C6H6TlIO2 (P-1), on the lattice of C6H6AlIO2; HSE06+D3; mean distance to the nearest neighbour: 1.224 Å; mean distance from the Tl site to its 2 nearest neighbours: 2.068 Å